Simulation summary

Task: estimate the r2SCAN meta-GGA result for rhombohedral GdScO$_2$ (space group R-3m).
Answer: hole effective mass in the ab plane 0.85 m₀

Task: estimate the r2SCAN meta-GGA result for monoclinic Ca$_4$SmO(BO$_3$)$_3$ (space group Cm).
Answer: hole effective mass along the b axis 2.1 m₀, hole mass 17° off [101] 2.6 m₀ and hole mass 26° off [10−1] 12 m₀

Q: What does r2SCAN+rVV10 give for trigonal Ba$_2$TeI$_2$ (space group P-3m1)?
A: The hole effective mass in the ab plane is 1.5 m₀ and the hole effective mass along c is 1.5 m₀.

Q: What does r2SCAN meta-GGA give for monoclinic Na$_3$AlO$_3$ (space group P2$_1$/c)?
A: The hole mass 15° off [101] is 6.5 m₀, the hole effective mass along the b axis is 12 m₀ and the hole mass 8° off [10−1] is 49 m₀.

Q: What does r2SCAN+U give for infinite-layer SrFeO$_2$?
A: The hole effective mass in the ab plane is 0.58 m₀.

Q: What does r2SCAN+U give for Tl2V5O13 (space group I4mm)?
A: The hole effective mass in the ab plane is 29 m₀.

Task: estimate the r2SCAN meta-GGA result for tetragonal NaBiCrMoO$_8$ (space group I-4).
Answer: hole effective mass in the ab plane 3.0 m₀ and hole effective mass along c 31 m₀

Q: What does r2SCAN+rVV10 give for C15H16ClCuN3O2 (space group P-1)?
A: The m$_h$* (10° from c) is 28 m₀ and the hole mass m$_h$ at 5° off the b-axis is 33 m₀.